Simulation summary

4H-CSi in P6_3mc, Mg–F defect pair (Mg_Si–F_i), ground-state configuration in each charge state | r2SCAN (remark: not checked against measurements) | lowest eigenvalue of the elastic dipole tensor in charge state 0 (positive for lattice expansion): 16.6 eV | intermediate principal elastic dipole component, charge 0 (sign convention: positive = expansive): 20.6 eV | P_1 in the 0 charge state (elastic dipole principal values ordered P_1 ≥ P_2 ≥ P_3, positive for dilatation of the crystal): 28.5 eV
OH-terminated amorphous Al2O3 (7.2 OH/nm²), reaction O-H* + ZnEt2 → O-ZnEt* + C2H6 (first ligand exchange), 1.11 nm² simulation cell | rev-vdW-DF2//r2SCAN+rVV10 (remark: not checked against measurements; one patch of a glass that a learned potential made) | precursor-state adsorption energy before reaction (negative = bound): -0.83 eV | reaction energy from separated reactants to separated products: -1.78 eV | energy change from the separated reactants to the separated products, at the energetically preferred site found: -1.90 eV | energy of the adsorbed products relative to the separated reactants, before desorption: -2.04 eV | ΔE_des of the gaseous product: 0.26 eV
cleavage of the Zr–O bond by HF in water for the Zr(OH)3-OZr(OH)3 cluster model of ZrO2, no explicit water beyond the model, etchant concentration 1 mol·L⁻¹, initial binding of the new group at the metal | r2SCAN-D4/SMD//B3LYP-D4 (remark: this method missed its lab check; the metal has fewer neighbors than in many solids, so may react far more easily than its film; the metal may hold too few waters; ωB97M-V's barriers on metals are below measured ones; forms with a further bridge, which can be much lower, were left out) | ΔG‡ at 25 °C (maximum rise in G from the reactants or any prior minimum): 55.1 kJ/mol | log10 of the Eyring rate constant per bond (s⁻¹) at 25 °C and 1 M etchant: 3.1
HfZrO4 in Pc, interstitial N, net spin 0 μB at charge +3 and 1 μB at charge +2, in a metastable form at charge +2 | r2SCAN + one-dimensional multiphonon theory with HSE06 coupling (remark: the carrier changes its orbital on the way; one vibration describes it poorly; the host also self-traps holes; such values missed their lab check badly, and real capture can be far faster) | direct nonradiative multiphonon hole capture cross section at room temperature, initial charge state +2: 7.8e-24 cm²
Si(001)–Si3N4 interface, Si atom (bonded to 3 Si at 2.36 to 2.50 Å; 2.1 Å from the defect's centre; 8.2 Å into the Si from the other interface) at a Si vacancy (charge 0; 9.3 Å into the Si from the interface) in a stack | r2SCAN ΔSCF on HSE06 geometries (remark: atoms' shifts narrowly missed their lab check; one small model of the interface; the frozen core made Si's shifts 12% too large in test molecules) | ΔBE (Si 2p, same atom, with defect minus without): -0.08 eV
gaseous GeCl3(NHMe), name: trichloro(methylamino)germane | binary-encounter-Bethe (BEB) theory on G0W0 levels//ωB97X-D3(BJ) (remark: this method missed its lab check) | total electron-impact ionization cross section at the peak: 18.4 Å²
diamond(111), with one H on each top C atom, etch step (*C)3CH + NF2(g) → (*C)3C• + NHF2(g) (NF2• taking H), 0.88 nm² cell | RPBE//r2SCAN+rVV10 (remark: not checked against measurements; a state is metallic, and so sensitive to the k-mesh) | adsorption energy of the pre-reaction complex (negative if exothermic): 0.02 eV
clean Si(001)-2×1, band of the antisymmetric Si-H stretch of SiH3 bonded to Ge (2 modes per cell) at the reacting site after the step SiH4(g) → SiH3* + H* (at neighbouring atoms of two dimers in one row (bare Si and bare Ge)), 2.4 nm² cell | r2SCAN+rVV10 (remark: not checked against measurements; the product may have lower forms) | IR intensity per cell from the dynamic dipole normal to the surface: 7.5 km/mol
gas-phase dissociative ionization e⁻ + Co(vtms)(CO)2(NO) → Co(CO)2(NO)⁺ + SiMe3(vinyl) + 2 e⁻, vtms: vinyltrimethylsilane | PBE0-D3(BJ)//ωB97X-D3(BJ) (remark: not checked against measurements) | 0 K thermochemical limit for the reaction: 8.72 eV
amorphous oxide with a metal composition of In:Ga:Zn = 2:3:1, Ga atom (neighbours O at 1.88, 1.95, 1.97 and 2.03 Å; H at 1.58 Å; nearest metal Ga at 2.99 Å; 1.58 Å from the defect) at an O vacancy holding two H (charge 0; as two H on metals; the missing O was bonded to 1 In, 2 Ga and 1 Zn; nearest metals Ga at 2.0 Å, Ga at 2.2 Å, In at 2.3 Å, Zn at 2.8 Å and Ga at 3.4 Å) | LAK on r2SCAN geometries (remark: such values missed their lab check; a learned potential made the glass; the sign means little, as η is near 1) | ⁷¹Ga QCC (C_Q): -29.2 MHz | EFG asymmetry parameter η: 1
RhO(EtCp) adsorbed on Rh(100) | r2SCAN+rVV10//rev-vdW-DF2 (remark: the same calculation in rev-vdW-DF2 missed its lab check; a bond is so stretched that an adsorbate may be little more than its pieces) | E_f (vs. Rh(s), CH4(g), H2O(g), H2(g)): 6.15 eV
a-InGaO (In:Ga = 1:5), O vacancy (charge +1; the missing O was bonded to 1 In and 2 Ga; nearest metals In at 2.1 Å, Ga at 2.2 Å, Ga at 2.4 Å, Ga at 2.8 Å and Ga at 2.8 Å) | r2SCAN (remark: not checked against measurements; a learned potential made the glass; this form is never the stable one in HSE06) | overall ESR hyperfine broadening from In, Ga and H nuclei (standard deviation σ): 690.6 mT | second-moment width √M_2 of the full In, Ga and H ESR hyperfine envelope omitting the nucleus with the largest share of M_2: 8.0 mT | spin PR (fraction of the ~180-atom supercell): 0.023
elementary step Si3H8* → SiH3SiH2SiH2* + H* on the Si termination of TaSi2(10-12) at 15.7 nm⁻² F precoverage, periodic surface cell of 1.53 square nanometres | optB88-vdW//rev-vdW-DF2 (remark: the same calculation in rev-vdW-DF2 missed its lab check on clean surfaces' barriers; the surface itself rearranges; the layer rearranges into a lower form than its reference; an adsorbed state may be short-lived; it may split as it lands; the layer has a lower arrangement that the search missed; counts from the reactant's rearranged layer; the search may have missed a lower arrangement of the layer; may include a further rebuilding of the surface) | E_a from the adsorbed reactant: 0.79 eV
Ru in P6_3/mmc, Cu_Ru + O_i defect complex, 96-site cell, 1.80 Å separation, no common host neighbours, O with 3 Ru neighbours | RPBE on rescaled r2SCAN geometries (remark: not checked against measurements; the interaction reaches far, so further shells and periodic images may matter) | E_b (positive if bound): 0.445 eV
amorphous Ga-Zn oxide (Ga:Zn = 2:1), O atom (bonded to 2 Ga and 1 Zn; 3.68 Å from the defect) at interstitial H (charge -1; as a hydroxyl; nearest metals Zn at 2.4 Å, Ga at 2.4 Å, Ga at 2.4 Å, Zn at 2.5 Å and Ga at 2.6 Å) | HSE06 on r2SCAN geometries (remark: such values missed their lab check; a learned potential made the glass; metals trap two of the electrons; includes a lasting rearrangement of the glass) | ¹⁷O quadrupole coupling constant (C_Q): 5.96 MHz
adsorbate-free Pd(100), recoil ejection of Pd from the surface, E_recoil = 5.426 eV, directed along the outward normal, on the topmost Pd (8 Pd–Pd bonds to the slab), A_cell = 1.21 nm², T = 0 K, single run | r2SCAN molecular dynamics | potential energy gained by the system at time 172.54 fs: 4.65 eV | potential energy gained by the system at time 220.54 fs: 4.78 eV
the reactant complex of the gas-phase protolysis Zr(CH3O)2Cl2 + CH3OH → Zr(CH3O)3Cl + HCl, singlet | ωB97X-D3(BJ) | molar entropy at 298 K and 1 bar referenced to the isolated reactants: -151.9 J/(mol K) | net charge of the first reactant fragment from Hirshfeld population analysis: -0.22 e
interstitial hydrogen close to the interface between HfO2 and GaN(0001), 1.0 Å into amorphous HfO2 from interface 1, Ga face (0001) of GaN against HfO2, bonded to 1 O at charge +1 and to 2 Hf at charge -1 | r2SCAN (remark: one site in one model; shallow levels aren't counted) | stable charge state at the VBM of GaN: 1 e | equilibrium charge state with E_F at the conduction band edge of GaN: -1 e
amorphous In-Zn oxide (In:Zn = 2:1), O atom (neighbours In at 2.11 Å (which has 5 O), In at 2.14 Å (5 O), In at 2.16 Å (6 O), Zn at 2.39 Å (5 O)), defect-free, quenched sample 7, 1 eV broadening, energy scale calibrated to ZnO's measured peak | r2SCAN with a full core hole (remark: such values missed their lab check; a learned potential made the glass) | oxygen K-edge XAS onset (0.25 Mb cross-section threshold): 531.37 eV | O K-edge XAS intensity-weighted average energy (IWAE, 528–548 eV): 538.29 eV | oxygen K-edge absorption peak energy (1st of 3 peaks): 533.1 eV | E_peak (O K-edge XAS, 2nd of 3 peaks): 537.2 eV | energy of the 3rd of 3 absorption maxima at the oxygen K edge: 539.8 eV
reaction 8/3 MoSi2(s) + Mo(C6H6)2(g) → 11/3 MoC(s) + 16/3 SiC(s) + 3 CH4(g) | RPBE//rev-vdW-DF2 (remark: this method missed its lab check, putting depositions too far uphill) | reaction energy from total electronic energies: -3.21 eV | Gibbs free energy of reaction at 200 °C and 1 bar partial pressure of each gas: -4.51 eV | Gibbs free energy of reaction at 300 °C and 1 bar partial pressure of each gas: -4.71 eV | Gibbs free energy of reaction at 400 °C and 1 bar partial pressure of each gas: -4.90 eV
the reaction Si3H8* → SiH3SiH2SiH2* + H* on Si-terminated PtSi(011) (axes b < a < c) precovered with 5.1 F per nm², 1.58 nm² cell | rev-vdW-DF2 (remark: this method missed its lab check on clean surfaces' barriers) | reverse barrier height, E_b,rev, from products at infinite separation on the surface: 0.36 eV
CO on the Al/Co-terminated (110) surface of CoAl at an initial O coverage of 6.6 atoms nm⁻², periodic surface cell of 0.91 square nanometres | optB88-vdW//rev-vdW-DF2 (remark: the same calculation in rev-vdW-DF2 missed its lab check on clean surfaces; the program warned about an electronic state) | adsorption energy, with more negative values meaning stronger binding: -2.24 eV | change in adsorbate binding energy from the clean surface (positive = weakened, negative = strengthened): -0.01 eV
bare TiN(100), one impact of a neutral 50 eV Ar atom, incident along the normal, on a line that passes 0.63 Å from N at the top and 1.49 Å from Ti 0.2 Å below the top, slab at 0 K, depths below the host's highest atom, negative above it | r2SCAN molecular dynamics (remark: one trajectory, not a mean) | E_kin of the projectile at 24.6 fs: 17.54 eV | E_kin of the projectile at 31.9 fs: 8.09 eV | E_kin of the projectile at 93 fs: 2.02 eV | E_kin of the projectile at 149.4 fs: 3.72 eV | E_kin of the projectile at 174.8 fs: 7.74 eV | E_kin of the projectile at 204.8 fs: 9.13 eV
bare bixbyite-type Y2O3(111), reaction Y* + 3 HCl(g) + en(g) → Y vacancy holding 3 H + YCl3(en)(g) (en = ethylenediamine) at a top Y atom (originally bonded to 5 O), in-plane supercell area: 1.94 nm2 | HSE06-D3(BJ)//r2SCAN+rVV10 (remark: not checked against measurements) | net reaction energy per atom removed: -2.58 eV